* Ruddlesden-Popper phase Sr<sub>3</sub>Ti<sub>2</sub>O<sub>7</sub>, (001) film clamped to the lattice of LaNiO3, space group Ccce: PBEsol (remark: not checked against measurements) lowest non-acoustic phonon frequency at the gamma point (24-atom cell, LO-TO splitting omitted) 89 cm-1, ω<sub>max</sub>(Γ) (optical modes, 24-atom cell, no LO-TO splitting) 857 cm-1
* rutile-type TiO<sub>2</sub>, (001) film, in-plane lattice fixed 50% of the way from stress-free to that of MoO<sub>2</sub>, I-4 structure: PBEsol (remark: not checked against measurements) lowest non-acoustic phonon frequency at the gamma point (24-atom cell, LO-TO splitting omitted) 38 cm-1, ω<sub>max</sub>(Γ) (optical modes, 24-atom cell, no LO-TO splitting) 767 cm-1
* (Al, F) co-doped rutile TiO<sub>2</sub> with 1 Al replacing Ti and 1 F replacing O in 8 formula units, film orientation: (001), biaxial strain: 0%, space group: Cm, configuration: lowest in energy found: PBEsol (remark: not checked against measurements) lowest non-acoustic phonon frequency at the gamma point (24-atom cell, LO-TO splitting omitted) 63 cm-1, ω<sub>max</sub>(Γ) (optical modes, 24-atom cell, no LO-TO splitting) 810 cm-1
* rutile TiO2 with 2 Y for Ti and 1 O vacancy in 8 formula units, lowest arrangement found, (001) film at +2% biaxial strain, space group Imm2: PBEsol (remark: not checked against measurements) lowest non-acoustic phonon frequency at the gamma point (23-atom cell, LO-TO splitting omitted) 63 cm-1, ω<sub>max</sub>(Γ) (optical modes, 23-atom cell, no LO-TO splitting) 796 cm-1
* perovskite-type SrTiO<sub>3</sub> in which barium replaces 3 of the strontium atoms in 4 formula units, lowest arrangement found, (110) film at +2% biaxial strain, space group Pm: PBEsol (remark: not checked against measurements; for one orientation of the dopants) lowest non-acoustic phonon frequency at the gamma point (20-atom cell, LO-TO splitting omitted) 86 cm-1, ω<sub>max</sub>(Γ) (optical modes, 20-atom cell, no LO-TO splitting) 770 cm-1
* Ruddlesden-Popper Ba3Hf2O7, (001) film at 0% biaxial strain, space group I4/mmm: PBEsol (remark: not checked against measurements) lowest non-acoustic phonon frequency at the gamma point (24-atom cell, LO-TO splitting omitted) 34 cm-1, ω<sub>max</sub>(Γ) (optical modes, 24-atom cell, no LO-TO splitting) 805 cm-1
* rutile TiO2, (101) film clamped to the lattice of IrO2, space group P21/c: PBEsol (remark: not checked against measurements) lowest non-acoustic phonon frequency at the gamma point (24-atom cell, LO-TO splitting omitted) 33 cm-1, ω<sub>max</sub>(Γ) (optical modes, 24-atom cell, no LO-TO splitting) 808 cm-1
* Ga-doped rutile TiO<sub>2</sub> with 2 Ga replacing Ti and 1 O vacancy per 8 formula units, most stable configuration found, (001)-oriented film, 0% in-plane biaxial strain, P1 symmetry: PBEsol (remark: not checked against measurements) lowest non-acoustic phonon frequency at the gamma point (23-atom cell, LO-TO splitting omitted) 61 cm-1, ω<sub>max</sub>(Γ) (optical modes, 23-atom cell, no LO-TO splitting) 834 cm-1